First-principles data

At the a fit to the RPA's screening (on r2SCAN's bands) level, ZnSc2O4 (space group Pnma) shows a screening parameter of 1.42 Å⁻¹.
At the a fit to the RPA's screening (on r2SCAN's bands) level, hexagonal aluminum orthoarsenate (space group P6₂22) shows a screening parameter of 1.29 Å⁻¹.
According to a fit to the RPA's screening (on r2SCAN's bands), orthorhombic CdLa₂O₄ (space group Pnma) has a screening parameter of 1.31 Å⁻¹.
At the a fit to the RPA's screening (on r2SCAN's bands) level, triclinic Al₃Na₇O₈ (space group P1̄) shows a screening parameter of 1.29 Å⁻¹.